crystal  case  functional  remark  result
pristine (110) face of NiAl  ordered monolayer of the alkyne C20H38 (R-C≡CH → RCC* + ½ H2, R = octadecyl)  optB88-vdW on rev-vdW-DF2 geometries  this kind of calculation missed its lab check  most favorable packing density by energy per molecule (3.46 or 4.33) 4.33 molecules/nm²
pristine (100) face of ZrN  ordered monolayer of the amine C6H7N (R-NH2 → RNH2*, R = phenyl)  rev-vdW-DF2  this kind of calculation missed its lab check  most stable coverage by energy per molecule (among 3.18, 3.82 and 4.77) 3.18 molecules/nm²
bare Au(111)  ordered monolayer of the phosphonic acid C11H26NO3P (R-PO(OH)2 → RPO3H* + ½ H2, R = 11-aminoundecyl)  r2SCAN+rVV10 on rev-vdW-DF2 geometries  this kind of calculation missed its lab check; without the herringbone reconstruction  most stable coverage by energy per molecule (among 3.43, 3.92 and 4.58) 4.58 molecules/nm²
pristine (110) face of RuO2  ordered monolayer of the amine C18H39N (R-NH2 → RNH2*, R = octadecyl)  optB88-vdW on rev-vdW-DF2 geometries  this kind of calculation missed its lab check; r2SCAN+rVV10's magnetism here may be an artefact; at one density or more, without spin, though the layer may be magnetic  most stable coverage by energy per molecule (among 2.55, 3.4 and 5.1) 2.55 molecules/nm²
pristine (110) face of RuAl  ordered monolayer of the phosphonic acid C6H7O3P (R-PO(OH)2 → RPO3H* + ½ H2, R = phenyl)  r2SCAN+rVV10 on rev-vdW-DF2 geometries  this kind of calculation missed its lab check; r2SCAN+rVV10's magnetism here may be an artefact; at one density or more, a ring has leant over, and binds through its carbons  most favorable packing density by energy per molecule (3.19 or 3.99) 3.19 molecules/nm²
bare rutile SnO2(110)  ordered monolayer of the thiol C11H24S (R-SH → RS* + H*, R = undecyl, H* on a surface anion)  optB88-vdW on rev-vdW-DF2 geometries  this kind of calculation missed its lab check; sensitive to the slab's thickness  most stable coverage by energy per molecule (among 2.33, 3.11 and 4.66) 2.33 molecules/nm²
(0001) face of bare rhenium  ordered monolayer of the thiol C6H6S (R-SH → RS* + ½ H2, R = phenyl)  r2SCAN+rVV10 on rev-vdW-DF2 geometries  this kind of calculation missed its lab check; at one density or more, a ring has leant over, and binds through its carbons  most stable coverage by energy per molecule (among 3.81, 4.36 and 5.08) 3.81 molecules/nm²
(111) face of bare palladium  ordered monolayer of the amine C10H6F17N (R-NH2 → RNH2*, R = 1H,1H,2H,2H-perfluorodecyl)  r2SCAN+rVV10 on rev-vdW-DF2 geometries  this kind of calculation missed its lab check; r2SCAN+rVV10's magnetism here may be an artefact  most stable coverage by energy per molecule (among 2.54, 3.05 and 3.81) 2.54 molecules/nm²
(111) face of bare rhodium  ordered monolayer of the alcohol C18H38O (R-OH → RO* + ½ H2, R = octadecyl)  rev-vdW-DF2  this kind of calculation missed its lab check  most stable coverage by energy per molecule (among 4.02, 4.6 and 5.36) 4.02 molecules/nm²
(110) face of bare niobium  ordered monolayer of the phosphonic acid C12H27O3P (R-PO(OH)2 → RPO3H* + ½ H2, R = dodecyl)  optB88-vdW on rev-vdW-DF2 geometries  this kind of calculation missed its lab check  most stable coverage by energy per molecule (among 3.72, 4.34 and 5.21) 3.72 molecules/nm²
bare tetragonal SrTiO3(001), SrO-ended  ordered monolayer of the phosphonic acid C8H19O3P (R-PO(OH)2 → RPO3H* + H*, R = octyl, H* on a surface anion)  r2SCAN+rVV10 on rev-vdW-DF2 geometries  this kind of calculation missed its lab check; at one density or more, protons moved, so the layer isn't quite the equation's product; at one density or more, includes a rearrangement of the surface  most stable coverage by energy per molecule (among 2.2, 3.3 and 4.95) 2.20 molecules/nm²
bare CoSi2(111), ending in a Si-Co-Si trilayer  ordered monolayer of the amine C8H19N (R-NH2 → RNH2*, R = octyl)  optB88-vdW on rev-vdW-DF2 geometries  this kind of calculation missed its lab check; at one density or more, not every molecule is bonded to the surface  most stable coverage by energy per molecule (among 3.28, 4.1 and 5.47) 3.28 molecules/nm²
pristine (100) face of TiN  ordered monolayer of the carboxylic acid C7HF5O2 (R-COOH → RCOO* + ½ H2, R = pentafluorophenyl)  optB88-vdW on rev-vdW-DF2 geometries  this kind of calculation missed its lab check  most stable coverage by energy per molecule (among 2.8, 3.2 and 3.74) 3.74 molecules/nm²
bare α-Al2O3(1-102)  ordered monolayer of the thiol C10H5F17S (R-SH → RS* + H*, R = 1H,1H,2H,2H-perfluorodecyl, H* on a surface anion)  BEEF-vdW on rev-vdW-DF2 geometries  this kind of calculation missed its lab check  most stable coverage by energy per molecule (among 2.05, 2.74 and 3.08) 2.74 molecules/nm²
(111) face of bare platinum  ordered monolayer of the phosphonic acid C11H25O3P (R-PO(OH)2 → RPO3H* + ½ H2, R = undecyl)  r2SCAN+rVV10 on rev-vdW-DF2 geometries  this kind of calculation missed its lab check; at one density or more, includes a rearrangement of the surface  most stable coverage by energy per molecule (among 3.75, 4.28 and 5) 5.00 molecules/nm²
bare Ni(111)  ordered monolayer of the sulfonic acid C8H18O3S (R-SO3H → RSO3* + ½ H2, R = octyl)  optB88-vdW on rev-vdW-DF2 geometries  this kind of calculation missed its lab check  most stable coverage by energy per molecule (among 3.21, 3.85 and 4.81) 4.81 molecules/nm²